compound; system; theory; remark; result
SiO2 on Si3N4; "Si atom (bonded to 1 O at 1.62 Å and 3 N at 1.72 to 1.79 Å; bonded to the added O; 3.1 Å into the amorphous Si3N4 from the interface) at interstitial O (charge 0; 2.4 Å into the amorphous Si3N4 from the interface) in a stack"; HSE06 ΔSCF; "atoms' shifts narrowly missed their lab check; one small model of the interface; atoms move off their sites; the frozen core made Si's shifts 12% too large in test molecules"; change in the same atom's Si 2p binding energy on introducing the defect 0.27 eV
SiO2/Si(111); "Si atom (bonded to 3 O at 1.61 to 1.63 Å and 1 Si at 2.48 Å; 1.2 Å from the defect's centre; 2.1 Å into the amorphous SiO2 from the interface) at an O vacancy (charge 0; 1.0 Å into the amorphous SiO2 from the interface) in a stack"; PBEsol ΔSCF on HSE06 geometries; "atoms' shifts narrowly missed their lab check; one small model of the interface; the frozen core made Si's shifts 12% too large in test molecules"; "change in the same atom's Si 2p binding energy on introducing the defect -0.68 eV; initial-state contribution to the Si 2p core-level shift relative to the same atom without the defect 0.15 eV; final-state (screening) contribution to the Si 2p binding energy shift relative to the same atom in the defect-free structure -0.83 eV"